Relaxed structures from a DFT study of these cases:
- a 2-atom Ta cluster on bare rutile TiO2(110)
- a single Ta adatom on bare rutile TiO2(110)
- a 3-atom Ta cluster on bare rutile TiO2(110)
- a 4-atom Ta cluster on bare rutile TiO2(110)
- a 5-atom Ta cluster on bare rutile TiO2(110)
- a 6-atom Ta cluster on bare rutile TiO2(110)

They can include metastable forms and reference structures, such as a clean host or a free molecule. Learned potentials proposed many of the starting structures, and made any amorphous part.

A slab (H12O78Ta5Ti36, net moment 4.3 μB), relaxed in r2SCAN+rVV10 with the first 54 atoms held:
131
Lattice="10.9719 0 0 3.3121 10.4601 0 0 0 28.6" pbc="T T F"
H 0.693 0.504 2
H 3.074 2.247 2
H 5.455 3.991 2
H 7.836 5.734 2
H 10.216 7.477 2
H 12.597 9.221 2
H 6.2 1.511 2.433
O 2.484 1.582 2.391
O 4.865 3.325 2.391
H 8.581 3.255 2.433
H 10.962 4.998 2.433
O 7.245 5.068 2.391
H 2.371 6.741 2.433
O 9.626 6.812 2.391
H 4.751 8.485 2.433
O 12.007 8.555 2.391
H 7.132 10.228 2.433
O 3.415 10.298 2.391
O 6.676 0.872 3.001
O 9.057 2.615 3.001
O 11.438 4.358 3.001
O 2.846 6.102 3.001
O 5.227 7.845 3.001
O 7.608 9.588 3.001
Ti 0 0 4.27
Ti 5.486 0 4.27
O 9.032 0.152 4.27
O 4.321 1.591 4.27
Ti 2.381 1.743 4.27
Ti 7.867 1.743 4.27
O 11.413 1.895 4.27
O 6.701 3.335 4.27
Ti 4.761 3.487 4.27
Ti 10.247 3.487 4.27
O 2.821 3.639 4.27
O 9.082 5.078 4.27
Ti 1.656 5.23 4.27
Ti 7.142 5.23 4.27
O 5.202 5.382 4.27
O 11.463 6.822 4.27
Ti 4.037 6.973 4.27
Ti 9.523 6.973 4.27
O 7.583 7.125 4.27
O 2.871 8.565 4.27
Ti 6.417 8.717 4.27
Ti 11.903 8.717 4.27
O 9.964 8.869 4.27
O 5.252 10.308 4.27
O 6.676 0.872 5.538
O 9.057 2.615 5.538
O 11.438 4.358 5.538
O 2.846 6.102 5.538
O 5.227 7.845 5.538
O 7.608 9.588 5.538
O 2.408 1.724 6.307
O 4.79 3.465 6.3
O 7.182 5.232 6.285
O 9.554 6.957 6.318
O 11.902 8.688 6.292
O 3.338 10.437 6.303
Ti 1.194 0.848 7.448
Ti 6.032 4.4 7.44
Ti 13.038 9.525 7.449
O 8.631 0.701 7.542
O 11.018 2.428 7.525
Ti 3.612 2.619 7.461
Ti 9.068 2.594 7.514
O 2.441 4.184 7.525
Ti 11.457 4.34 7.482
O 4.811 5.937 7.539
Ti 2.87 6.092 7.504
Ti 7.62 9.576 7.493
Ti 6.695 0.869 7.569
O 4.745 1.022 7.575
O 7.135 2.762 7.562
O 9.523 4.489 7.595
Ti 8.403 6.134 7.581
O 11.902 6.229 7.607
O 7.172 7.693 7.574
Ti 5.232 7.833 7.598
Ti 10.685 7.807 7.618
O 3.296 7.984 7.563
O 9.556 9.439 7.579
O 5.678 9.74 7.576
O 7.148 5.201 8.789
O 11.945 8.712 8.808
O 0.029 0.004 8.854
O 2.404 1.737 8.862
O 4.755 3.48 8.857
O 9.499 7.009 8.856
O 11.539 4.217 9.513
O 6.703 0.908 9.612
O 9.095 2.52 9.587
O 2.953 6.047 9.588
O 5.191 7.843 9.616
O 7.596 9.612 9.599
Ti 0.062 0.003 10.624
Ti 2.456 1.733 10.649
Ti 4.715 3.418 10.643
Ti 7.177 4.964 10.649
Ti 10.337 3.338 10.695
Ti 1.769 5.129 10.675
Ti 12.124 8.599 10.71
Ti 5.498 0.068 10.751
O 9.165 5.051 10.758
O 11.448 6.712 10.754
O 7.432 7.019 10.795
Ti 6.353 8.748 10.785
O 10.091 8.964 10.797
O 9.177 0.139 11.025
O 6.648 3.19 10.966
Ti 9.423 7.087 10.981
O 3.032 8.6 10.987
O 5.276 10.31 11.05
O 4.34 1.552 11.104
Ti 7.953 1.729 11.06
O 11.474 1.858 11.053
O 2.812 3.597 11.113
O 5.225 5.285 11.079
Ti 4.035 6.885 11.065
O 2.575 6.211 12.148
O 6.84 0.677 12.213
O 9.048 2.897 12.155
O 11.263 4.565 12.17
O 5.353 7.678 12.225
O 7.725 9.401 12.228
Ta 6.991 6.537 12.727
Ta 10.645 9.209 12.74
Ta 9.258 4.984 12.779
Ta 11.472 6.599 12.78
Ta 8.555 8.231 13.609

A slab (H12O78Ta5Ti36, net moment 0.5 μB), relaxed in r2SCAN+rVV10 with the first 54 atoms held:
131
Lattice="10.9719 0 0 3.3121 10.4601 0 0 0 28.6" pbc="T T F"
H 0.693 0.504 2
H 3.074 2.247 2
H 5.455 3.991 2
H 7.836 5.734 2
H 10.216 7.477 2
H 12.597 9.221 2
H 6.2 1.511 2.433
O 2.484 1.582 2.391
O 4.865 3.325 2.391
H 8.581 3.255 2.433
H 10.962 4.998 2.433
O 7.245 5.068 2.391
H 2.371 6.741 2.433
O 9.626 6.812 2.391
H 4.751 8.485 2.433
O 12.007 8.555 2.391
H 7.132 10.228 2.433
O 3.415 10.298 2.391
O 6.676 0.872 3.001
O 9.057 2.615 3.001
O 11.438 4.358 3.001
O 2.846 6.102 3.001
O 5.227 7.845 3.001
O 7.608 9.588 3.001
Ti 0 0 4.27
Ti 5.486 0 4.27
O 9.032 0.152 4.27
O 4.321 1.591 4.27
Ti 2.381 1.743 4.27
Ti 7.867 1.743 4.27
O 11.413 1.895 4.27
O 6.701 3.335 4.27
Ti 4.761 3.487 4.27
Ti 10.247 3.487 4.27
O 2.821 3.639 4.27
O 9.082 5.078 4.27
Ti 1.656 5.23 4.27
Ti 7.142 5.23 4.27
O 5.202 5.382 4.27
O 11.463 6.822 4.27
Ti 4.037 6.973 4.27
Ti 9.523 6.973 4.27
O 7.583 7.125 4.27
O 2.871 8.565 4.27
Ti 6.417 8.717 4.27
Ti 11.903 8.717 4.27
O 9.964 8.869 4.27
O 5.252 10.308 4.27
O 6.676 0.872 5.538
O 9.057 2.615 5.538
O 11.438 4.358 5.538
O 2.846 6.102 5.538
O 5.227 7.845 5.538
O 7.608 9.588 5.538
O 2.404 1.724 6.303
O 4.8 3.485 6.286
O 7.158 5.219 6.292
O 9.543 6.956 6.292
O 11.918 8.696 6.308
O 3.336 10.443 6.304
Ti 1.227 0.88 7.441
O 8.636 0.691 7.53
O 11.027 2.441 7.528
Ti 9.072 2.621 7.531
Ti 3.671 2.665 7.489
O 2.423 4.198 7.523
Ti 8.309 6.071 7.542
Ti 5.228 7.839 7.499
Ti 10.666 7.779 7.502
O 3.285 7.988 7.538
O 9.562 9.419 7.542
Ti 13.082 9.565 7.452
Ti 6.698 0.845 7.55
O 4.76 1.023 7.555
O 7.135 2.741 7.592
Ti 11.47 4.331 7.57
Ti 5.988 4.371 7.581
O 9.528 4.491 7.576
O 4.796 5.959 7.574
Ti 2.845 6.093 7.565
O 11.892 6.239 7.572
O 7.171 7.698 7.579
Ti 7.628 9.597 7.562
O 5.681 9.749 7.562
O 4.719 3.501 8.817
O 7.173 5.217 8.782
O 9.561 6.974 8.826
O 2.375 1.762 8.855
O 11.953 8.711 8.867
O 3.328 10.433 8.86
O 9.176 2.507 9.512
O 5.124 7.926 9.531
O 6.724 0.766 9.575
O 11.542 4.292 9.588
O 2.814 6.068 9.601
O 7.632 9.675 9.562
Ti 2.398 1.682 10.628
Ti 6.375 8.821 10.618
Ti 7.97 1.632 10.663
O 6.757 3.271 10.708
O 7.639 7.21 10.681
Ti 12.002 8.753 10.664
Ti 3.311 10.381 10.653
Ti 10.416 3.374 10.841
Ti 4.788 3.47 10.819
O 9.173 5.049 10.764
Ti 7.211 5.239 10.781
O 5.227 5.464 10.778
Ti 3.953 6.962 10.772
Ti 9.665 7.045 10.759
O 4.264 1.529 11.014
Ti 12.54 5.219 11.018
O 10.073 8.897 11.019
O 5.275 10.309 11.039
Ti 5.547 0.037 11.082
O 9.089 0.15 11.111
O 11.438 1.797 11.081
O 11.562 6.862 11.09
O 2.925 8.527 11.179
O 2.688 3.476 11.319
O 6.641 1.145 12.144
O 8.887 2.834 12.132
O 5.595 7.675 12.146
O 11.115 4.458 12.245
O 7.744 9.371 12.161
O 3.202 5.79 12.341
Ta 6.825 3.242 12.736
Ta 7.659 7.388 12.687
Ta 8.976 4.915 12.766
Ta 5.587 5.646 12.829
Ta 3.643 4.018 13.095

A slab (H12O78Ta5Ti36, net moment 3.7 μB), relaxed in r2SCAN+rVV10 with the first 54 atoms held:
131
Lattice="10.9719 0 0 3.3121 10.4601 0 0 0 28.6" pbc="T T F"
H 0.693 0.504 2
H 3.074 2.247 2
H 5.455 3.991 2
H 7.836 5.734 2
H 10.216 7.477 2
H 12.597 9.221 2
H 6.2 1.511 2.433
O 2.484 1.582 2.391
O 4.865 3.325 2.391
H 8.581 3.255 2.433
H 10.962 4.998 2.433
O 7.245 5.068 2.391
H 2.371 6.741 2.433
O 9.626 6.812 2.391
H 4.751 8.485 2.433
O 12.007 8.555 2.391
H 7.132 10.228 2.433
O 3.415 10.298 2.391
O 6.676 0.872 3.001
O 9.057 2.615 3.001
O 11.438 4.358 3.001
O 2.846 6.102 3.001
O 5.227 7.845 3.001
O 7.608 9.588 3.001
Ti 0 0 4.27
Ti 5.486 0 4.27
O 9.032 0.152 4.27
O 4.321 1.591 4.27
Ti 2.381 1.743 4.27
Ti 7.867 1.743 4.27
O 11.413 1.895 4.27
O 6.701 3.335 4.27
Ti 4.761 3.487 4.27
Ti 10.247 3.487 4.27
O 2.821 3.639 4.27
O 9.082 5.078 4.27
Ti 1.656 5.23 4.27
Ti 7.142 5.23 4.27
O 5.202 5.382 4.27
O 11.463 6.822 4.27
Ti 4.037 6.973 4.27
Ti 9.523 6.973 4.27
O 7.583 7.125 4.27
O 2.871 8.565 4.27
Ti 6.417 8.717 4.27
Ti 11.903 8.717 4.27
O 9.964 8.869 4.27
O 5.252 10.308 4.27
O 6.676 0.872 5.538
O 9.057 2.615 5.538
O 11.438 4.358 5.538
O 2.846 6.102 5.538
O 5.227 7.845 5.538
O 7.608 9.588 5.538
O 2.399 1.732 6.308
O 4.786 3.48 6.307
O 7.171 5.226 6.295
O 9.545 6.965 6.297
O 11.912 8.698 6.298
O 3.326 10.445 6.312
O 8.626 0.7 7.545
Ti 1.192 0.853 7.451
Ti 6.694 0.876 7.537
O 11.015 2.435 7.544
Ti 3.608 2.622 7.461
O 2.435 4.188 7.538
Ti 11.453 4.345 7.498
Ti 6.024 4.391 7.469
O 4.814 5.942 7.542
Ti 2.873 6.094 7.537
Ti 8.39 6.124 7.545
Ti 13.046 9.534 7.476
Ti 7.617 9.583 7.498
O 4.746 1.032 7.55
Ti 9.066 2.594 7.558
O 7.136 2.772 7.554
O 9.514 4.488 7.589
O 11.905 6.237 7.592
O 7.168 7.69 7.577
Ti 5.226 7.837 7.558
Ti 10.698 7.814 7.574
O 3.289 7.989 7.557
O 9.559 9.442 7.58
O 5.665 9.741 7.555
O 7.139 5.212 8.833
O 9.535 6.967 8.791
O 11.932 8.722 8.841
O 0.025 0.003 8.871
O 2.398 1.74 8.863
O 4.762 3.472 8.861
O 11.518 4.256 9.53
O 7.559 9.663 9.53
O 6.698 0.977 9.589
O 9.078 2.495 9.609
O 2.976 6.059 9.589
O 5.142 7.87 9.609
Ti 0.058 0.022 10.644
Ti 5.51 0.126 10.681
Ti 2.428 1.758 10.651
Ti 4.715 3.432 10.651
Ti 10.306 3.362 10.691
O 9.074 4.992 10.75
Ti 7.03 5.126 10.703
Ti 1.804 5.186 10.681
O 11.535 6.79 10.731
Ti 6.337 8.782 10.69
Ti 12.037 8.793 10.747
O 9.977 8.919 10.733
Ti 9.525 6.954 10.795
O 7.519 7.116 10.751
O 9.135 0.174 11.046
O 6.66 3.286 11.046
O 2.945 8.628 11.042
O 4.307 1.557 11.092
O 11.457 1.871 11.059
O 2.805 3.608 11.097
O 5.165 5.329 11.05
O 5.263 10.33 11.054
Ti 7.888 1.75 11.152
Ti 4.07 6.963 11.152
O 6.734 0.591 12.149
O 11.229 4.588 12.148
O 2.616 6.214 12.149
O 7.784 9.292 12.149
O 9.03 2.86 12.192
O 5.472 7.718 12.192
Ta 9.231 4.991 12.786
Ta 11.396 6.645 12.755
Ta 7.565 7.266 12.787
Ta 9.796 8.83 12.755
Ta 9.475 6.916 14.743

A slab (H12O78Ta5Ti36, net moment 1.6 μB), relaxed in r2SCAN+rVV10 with the first 54 atoms held:
131
Lattice="10.9719 0 0 3.3121 10.4601 0 0 0 28.6" pbc="T T F"
H 0.693 0.504 2
H 3.074 2.247 2
H 5.455 3.991 2
H 7.836 5.734 2
H 10.216 7.477 2
H 12.597 9.221 2
H 6.2 1.511 2.433
O 2.484 1.582 2.391
O 4.865 3.325 2.391
H 8.581 3.255 2.433
H 10.962 4.998 2.433
O 7.245 5.068 2.391
H 2.371 6.741 2.433
O 9.626 6.812 2.391
H 4.751 8.485 2.433
O 12.007 8.555 2.391
H 7.132 10.228 2.433
O 3.415 10.298 2.391
O 6.676 0.872 3.001
O 9.057 2.615 3.001
O 11.438 4.358 3.001
O 2.846 6.102 3.001
O 5.227 7.845 3.001
O 7.608 9.588 3.001
Ti 0 0 4.27
Ti 5.486 0 4.27
O 9.032 0.152 4.27
O 4.321 1.591 4.27
Ti 2.381 1.743 4.27
Ti 7.867 1.743 4.27
O 11.413 1.895 4.27
O 6.701 3.335 4.27
Ti 4.761 3.487 4.27
Ti 10.247 3.487 4.27
O 2.821 3.639 4.27
O 9.082 5.078 4.27
Ti 1.656 5.23 4.27
Ti 7.142 5.23 4.27
O 5.202 5.382 4.27
O 11.463 6.822 4.27
Ti 4.037 6.973 4.27
Ti 9.523 6.973 4.27
O 7.583 7.125 4.27
O 2.871 8.565 4.27
Ti 6.417 8.717 4.27
Ti 11.903 8.717 4.27
O 9.964 8.869 4.27
O 5.252 10.308 4.27
O 6.676 0.872 5.538
O 9.057 2.615 5.538
O 11.438 4.358 5.538
O 2.846 6.102 5.538
O 5.227 7.845 5.538
O 7.608 9.588 5.538
O 2.412 1.714 6.318
O 4.78 3.463 6.312
O 7.173 5.239 6.295
O 9.535 6.974 6.31
O 11.903 8.703 6.297
O 3.341 10.443 6.309
Ti 6.027 4.394 7.449
O 8.639 0.706 7.526
Ti 1.189 0.847 7.473
Ti 6.715 0.886 7.505
O 11.022 2.438 7.538
Ti 3.6 2.613 7.468
Ti 9.075 2.605 7.548
O 7.14 2.777 7.533
O 2.431 4.18 7.539
Ti 11.454 4.345 7.513
O 4.804 5.93 7.525
Ti 2.859 6.087 7.545
Ti 5.21 7.818 7.508
O 3.282 7.983 7.534
Ti 13.056 9.541 7.459
Ti 7.618 9.583 7.489
O 4.752 1.027 7.594
O 9.513 4.497 7.589
Ti 8.393 6.131 7.579
O 11.898 6.241 7.588
O 7.16 7.692 7.602
Ti 10.688 7.813 7.576
O 9.56 9.451 7.599
O 5.671 9.732 7.59
O 7.127 5.204 8.828
O 9.523 6.989 8.818
O 11.948 8.732 8.827
O 2.392 1.732 8.875
O 4.768 3.469 8.876
O 3.346 10.459 8.874
O 11.508 4.272 9.544
O 6.806 1.027 9.573
O 9.097 2.521 9.591
O 2.935 6.04 9.587
O 5.046 7.777 9.576
O 7.586 9.634 9.592
Ti 5.554 0.163 10.564
Ti 6.268 8.702 10.567
Ti 0.094 0.04 10.667
Ti 2.369 1.698 10.666
Ti 4.725 3.445 10.653
Ti 10.274 3.372 10.711
O 9.065 5.042 10.741
Ti 7.059 5.117 10.696
Ti 1.781 5.18 10.71
O 11.517 6.839 10.74
O 7.46 7.106 10.718
Ti 12.059 8.791 10.698
O 10.031 8.991 10.717
Ti 9.49 7.04 10.863
O 9.129 0.183 11.048
O 5.157 5.288 11.037
O 4.329 1.575 11.055
Ti 7.914 1.737 11.118
O 11.458 1.913 11.119
O 6.621 3.289 11.064
O 2.835 3.597 11.062
Ti 4.043 6.958 11.119
O 2.945 8.612 11.077
O 5.324 10.292 11.114
O 6.76 0.558 12.212
O 9.021 2.931 12.186
O 11.221 4.667 12.172
O 2.568 6.209 12.184
O 5.511 7.647 12.217
Ta 7.467 7.321 12.737
Ta 9.819 9.052 12.731
Ta 9.232 5.053 12.79
Ta 11.459 6.683 12.783
O 8.539 8.332 14.144
Ta 9.647 6.811 14.753

A slab (H12O78Ta5Ti36, net moment 1.5 μB), relaxed in PBEsol with the first 54 atoms held:
131
Lattice="10.9719 0 0 3.3121 10.4601 0 0 0 28.6" pbc="T T F"
H 0.693 0.504 2
H 3.074 2.247 2
H 5.455 3.991 2
H 7.836 5.734 2
H 10.216 7.477 2
H 12.597 9.221 2
H 6.2 1.511 2.433
O 2.484 1.582 2.391
O 4.865 3.325 2.391
H 8.581 3.255 2.433
H 10.962 4.998 2.433
O 7.245 5.068 2.391
H 2.371 6.741 2.433
O 9.626 6.812 2.391
H 4.751 8.485 2.433
O 12.007 8.555 2.391
H 7.132 10.228 2.433
O 3.415 10.298 2.391
O 6.676 0.872 3.001
O 9.057 2.615 3.001
O 11.438 4.358 3.001
O 2.846 6.102 3.001
O 5.227 7.845 3.001
O 7.608 9.588 3.001
Ti 0 0 4.27
Ti 5.486 0 4.27
O 9.032 0.152 4.27
O 4.321 1.591 4.27
Ti 2.381 1.743 4.27
Ti 7.867 1.743 4.27
O 11.413 1.895 4.27
O 6.701 3.335 4.27
Ti 4.761 3.487 4.27
Ti 10.247 3.487 4.27
O 2.821 3.639 4.27
O 9.082 5.078 4.27
Ti 1.656 5.23 4.27
Ti 7.142 5.23 4.27
O 5.202 5.382 4.27
O 11.463 6.822 4.27
Ti 4.037 6.973 4.27
Ti 9.523 6.973 4.27
O 7.583 7.125 4.27
O 2.871 8.565 4.27
Ti 6.417 8.717 4.27
Ti 11.903 8.717 4.27
O 9.964 8.869 4.27
O 5.252 10.308 4.27
O 6.676 0.872 5.538
O 9.057 2.615 5.538
O 11.438 4.358 5.538
O 2.846 6.102 5.538
O 5.227 7.845 5.538
O 7.608 9.588 5.538
O 2.407 1.726 6.31
O 4.797 3.486 6.289
O 7.162 5.222 6.295
O 9.541 6.953 6.298
O 11.918 8.694 6.319
O 3.334 10.443 6.318
Ti 1.242 0.882 7.438
Ti 13.078 9.559 7.442
O 8.64 0.689 7.54
Ti 6.699 0.844 7.53
O 11.032 2.443 7.537
Ti 9.077 2.616 7.514
Ti 3.68 2.668 7.5
O 2.427 4.2 7.533
Ti 11.472 4.331 7.54
Ti 2.842 6.098 7.544
Ti 8.309 6.067 7.546
Ti 5.231 7.836 7.496
Ti 10.649 7.769 7.514
O 3.281 7.991 7.549
O 9.562 9.419 7.54
O 4.759 1.025 7.552
O 7.139 2.743 7.588
Ti 5.991 4.365 7.57
O 9.533 4.49 7.583
O 4.793 5.957 7.577
O 11.889 6.238 7.573
O 7.169 7.697 7.583
Ti 7.63 9.596 7.556
O 5.678 9.751 7.569
O 4.731 3.494 8.82
O 7.175 5.211 8.78
O 9.568 6.973 8.842
O 2.371 1.764 8.868
O 11.948 8.711 8.888
O 3.335 10.439 8.888
O 9.178 2.501 9.52
O 5.114 7.931 9.545
O 6.722 0.758 9.579
O 11.56 4.302 9.625
O 2.781 6.091 9.627
O 7.648 9.679 9.572
Ti 2.398 1.691 10.637
Ti 6.404 8.798 10.631
Ti 7.958 1.621 10.656
O 6.744 3.27 10.698
O 9.161 5.021 10.746
O 5.231 5.47 10.746
Ti 3.941 6.98 10.748
O 7.634 7.197 10.651
Ti 11.949 8.732 10.663
Ti 3.36 10.411 10.652
Ti 10.369 3.369 10.836
Ti 4.782 3.509 10.815
Ti 7.208 5.233 10.756
Ti 9.652 7.026 10.791
O 4.252 1.529 11.042
Ti 12.513 5.182 11.034
O 10.104 8.902 11.048
O 5.266 10.307 11.046
Ti 5.523 0.063 11.061
O 9.116 0.126 11.055
O 11.416 1.784 11.114
O 11.591 6.877 11.102
O 2.904 8.569 11.136
O 2.696 3.492 11.33
O 6.642 1.175 12.145
O 8.871 2.836 12.14
O 11.122 4.512 12.237
O 5.585 7.667 12.156
O 7.795 9.36 12.175
O 3.23 5.779 12.325
Ta 7.667 7.4 12.65
Ta 6.829 3.235 12.716
Ta 8.991 4.922 12.746
Ta 5.556 5.647 12.779
Ta 3.671 3.998 13.09

A slab (H12O78Ta5Ti36, net moment 1.6 μB), relaxed in rev-vdW-DF2 with the first 54 atoms held:
131
Lattice="10.9719 0 0 3.3121 10.4601 0 0 0 28.6" pbc="T T F"
H 0.693 0.504 2
H 3.074 2.247 2
H 5.455 3.991 2
H 7.836 5.734 2
H 10.216 7.477 2
H 12.597 9.221 2
H 6.2 1.511 2.433
O 2.484 1.582 2.391
O 4.865 3.325 2.391
H 8.581 3.255 2.433
H 10.962 4.998 2.433
O 7.245 5.068 2.391
H 2.371 6.741 2.433
O 9.626 6.812 2.391
H 4.751 8.485 2.433
O 12.007 8.555 2.391
H 7.132 10.228 2.433
O 3.415 10.298 2.391
O 6.676 0.872 3.001
O 9.057 2.615 3.001
O 11.438 4.358 3.001
O 2.846 6.102 3.001
O 5.227 7.845 3.001
O 7.608 9.588 3.001
Ti 0 0 4.27
Ti 5.486 0 4.27
O 9.032 0.152 4.27
O 4.321 1.591 4.27
Ti 2.381 1.743 4.27
Ti 7.867 1.743 4.27
O 11.413 1.895 4.27
O 6.701 3.335 4.27
Ti 4.761 3.487 4.27
Ti 10.247 3.487 4.27
O 2.821 3.639 4.27
O 9.082 5.078 4.27
Ti 1.656 5.23 4.27
Ti 7.142 5.23 4.27
O 5.202 5.382 4.27
O 11.463 6.822 4.27
Ti 4.037 6.973 4.27
Ti 9.523 6.973 4.27
O 7.583 7.125 4.27
O 2.871 8.565 4.27
Ti 6.417 8.717 4.27
Ti 11.903 8.717 4.27
O 9.964 8.869 4.27
O 5.252 10.308 4.27
O 6.676 0.872 5.538
O 9.057 2.615 5.538
O 11.438 4.358 5.538
O 2.846 6.102 5.538
O 5.227 7.845 5.538
O 7.608 9.588 5.538
O 2.407 1.728 6.32
O 4.798 3.487 6.304
O 7.16 5.222 6.312
O 9.539 6.953 6.312
O 11.917 8.697 6.33
O 3.333 10.444 6.328
Ti 1.239 0.884 7.457
Ti 9.075 2.617 7.529
Ti 3.678 2.668 7.521
Ti 5.229 7.841 7.51
Ti 10.648 7.77 7.537
Ti 13.076 9.561 7.464
O 8.641 0.69 7.556
Ti 6.695 0.846 7.554
O 4.756 1.026 7.579
O 11.03 2.441 7.554
O 7.136 2.745 7.612
O 2.427 4.198 7.55
Ti 11.471 4.334 7.572
Ti 5.989 4.368 7.601
O 9.53 4.494 7.605
O 4.794 5.956 7.6
Ti 2.844 6.096 7.566
Ti 8.308 6.067 7.573
O 11.888 6.241 7.592
O 7.171 7.695 7.607
O 3.281 7.993 7.565
O 9.565 9.418 7.561
Ti 7.629 9.593 7.588
O 5.678 9.752 7.587
O 7.174 5.212 8.826
O 2.369 1.761 8.901
O 4.727 3.494 8.86
O 9.565 6.976 8.879
O 11.952 8.711 8.921
O 3.337 10.438 8.923
O 9.175 2.507 9.55
O 6.721 0.769 9.609
O 2.789 6.088 9.649
O 5.117 7.93 9.572
O 7.642 9.672 9.607
O 11.554 4.301 9.652
Ti 7.958 1.625 10.694
Ti 2.399 1.693 10.677
O 7.628 7.2 10.718
Ti 11.958 8.735 10.706
Ti 6.394 8.797 10.679
Ti 3.358 10.411 10.698
O 6.744 3.267 10.762
O 9.166 5.027 10.816
Ti 7.207 5.232 10.819
O 5.223 5.469 10.809
Ti 3.938 6.978 10.787
Ti 9.648 7.032 10.838
Ti 10.368 3.367 10.883
Ti 4.774 3.504 10.867
Ti 5.529 0.058 11.121
O 9.113 0.131 11.109
O 4.259 1.534 11.081
Ti 12.511 5.183 11.078
O 10.1 8.908 11.091
O 5.271 10.308 11.107
O 11.419 1.792 11.162
O 11.589 6.877 11.154
O 2.909 8.566 11.195
O 2.699 3.5 11.367
O 6.651 1.159 12.206
O 8.88 2.829 12.197
O 5.57 7.671 12.213
O 11.141 4.497 12.298
O 7.794 9.375 12.25
O 3.198 5.786 12.38
Ta 7.668 7.409 12.732
Ta 6.829 3.232 12.797
Ta 8.994 4.924 12.832
Ta 5.546 5.648 12.858
Ta 3.646 4 13.168

A slab (H12O78Ta5Ti36, net moment 3 μB), relaxed in PBEsol with the first 54 atoms held:
131
Lattice="10.9719 0 0 3.3121 10.4601 0 0 0 28.6" pbc="T T F"
H 0.693 0.504 2
H 3.074 2.247 2
H 5.455 3.991 2
H 7.836 5.734 2
H 10.216 7.477 2
H 12.597 9.221 2
H 6.2 1.511 2.433
O 2.484 1.582 2.391
O 4.865 3.325 2.391
H 8.581 3.255 2.433
H 10.962 4.998 2.433
O 7.245 5.068 2.391
H 2.371 6.741 2.433
O 9.626 6.812 2.391
H 4.751 8.485 2.433
O 12.007 8.555 2.391
H 7.132 10.228 2.433
O 3.415 10.298 2.391
O 6.676 0.872 3.001
O 9.057 2.615 3.001
O 11.438 4.358 3.001
O 2.846 6.102 3.001
O 5.227 7.845 3.001
O 7.608 9.588 3.001
Ti 0 0 4.27
Ti 5.486 0 4.27
O 9.032 0.152 4.27
O 4.321 1.591 4.27
Ti 2.381 1.743 4.27
Ti 7.867 1.743 4.27
O 11.413 1.895 4.27
O 6.701 3.335 4.27
Ti 4.761 3.487 4.27
Ti 10.247 3.487 4.27
O 2.821 3.639 4.27
O 9.082 5.078 4.27
Ti 1.656 5.23 4.27
Ti 7.142 5.23 4.27
O 5.202 5.382 4.27
O 11.463 6.822 4.27
Ti 4.037 6.973 4.27
Ti 9.523 6.973 4.27
O 7.583 7.125 4.27
O 2.871 8.565 4.27
Ti 6.417 8.717 4.27
Ti 11.903 8.717 4.27
O 9.964 8.869 4.27
O 5.252 10.308 4.27
O 6.676 0.872 5.538
O 9.057 2.615 5.538
O 11.438 4.358 5.538
O 2.846 6.102 5.538
O 5.227 7.845 5.538
O 7.608 9.588 5.538
O 2.4 1.732 6.318
O 4.787 3.481 6.315
O 7.176 5.229 6.298
O 9.545 6.964 6.301
O 11.909 8.695 6.3
O 3.326 10.445 6.317
O 8.624 0.699 7.542
Ti 1.186 0.849 7.454
Ti 6.693 0.877 7.535
O 11.015 2.436 7.546
Ti 3.61 2.623 7.455
Ti 9.066 2.593 7.544
O 2.435 4.188 7.544
Ti 11.454 4.345 7.503
Ti 6.036 4.4 7.471
O 4.815 5.944 7.543
Ti 2.874 6.093 7.535
Ti 5.225 7.838 7.545
Ti 13.043 9.531 7.474
Ti 7.618 9.583 7.503
O 4.745 1.033 7.556
O 7.138 2.773 7.554
O 9.514 4.486 7.591
Ti 8.393 6.126 7.555
O 11.907 6.238 7.594
O 7.167 7.691 7.58
Ti 10.694 7.811 7.57
O 3.288 7.987 7.554
O 9.559 9.444 7.582
O 5.666 9.742 7.557
O 7.138 5.212 8.839
O 9.536 6.968 8.795
O 11.937 8.726 8.843
O 0.025 0.003 8.876
O 2.396 1.74 8.872
O 4.762 3.472 8.874
O 11.517 4.26 9.537
O 7.56 9.663 9.536
O 6.701 0.986 9.594
O 9.071 2.481 9.607
O 2.984 6.061 9.594
O 5.126 7.869 9.607
Ti 2.404 1.742 10.649
Ti 0.055 0.021 10.65
Ti 5.506 0.128 10.675
Ti 4.734 3.448 10.651
Ti 10.282 3.359 10.681
O 9.085 4.997 10.729
Ti 7.029 5.127 10.715
Ti 1.803 5.185 10.677
O 11.538 6.792 10.721
O 7.526 7.126 10.73
Ti 6.325 8.763 10.682
Ti 12.044 8.8 10.734
O 9.977 8.924 10.722
Ti 9.53 6.96 10.796
O 9.132 0.179 11.061
O 4.297 1.577 11.07
Ti 7.889 1.74 11.142
O 11.466 1.881 11.066
O 6.641 3.285 11.053
O 2.82 3.595 11.075
O 5.157 5.313 11.057
Ti 4.06 6.97 11.142
O 2.947 8.626 11.057
O 5.274 10.338 11.062
O 6.735 0.582 12.153
O 9.02 2.878 12.175
O 11.232 4.615 12.162
O 2.607 6.221 12.153
O 5.485 7.706 12.175
O 7.809 9.289 12.162
Ta 11.438 6.652 12.737
Ta 9.813 8.871 12.737
Ta 9.242 5.011 12.752
Ta 7.587 7.272 12.753
Ta 9.509 6.943 14.693
